We ran optB88-vdW on the (10-10) surface of TiPdGe (P-62m) (18.9 Å film) and found that its D(E) averaged from about 0.2 eV below to about 0.2 eV above E_F is 0.523 states/eV per atom.
We ran r2SCAN on the O_i^{0} defect in BaSr2Ti3O9 (No. 123) (30-site supercell, all Δμ = 0 relative to the elemental phases) (remark: doubtful: the cell's symmetry or starting geometry may have kept it from a lower structure) and found that its defect formation energy is 4.5 eV.
When LiGaO2(100) surface (No. 33) (film 5.4 angstroms in thickness) is calculated with HSE06, the theoretical band-gap energy is 5.0 eV. Experimentally, bulk LiGaO2 (Pna21) has a band gap of 5.2 eV.
When CoNiGeSi(010) surface (No. 26) (film 17.7 angstroms in thickness) is calculated with PBEsol, the D(E) averaged from about 0.2 eV below to about 0.2 eV above E_F is 0.377 states/eV per atom.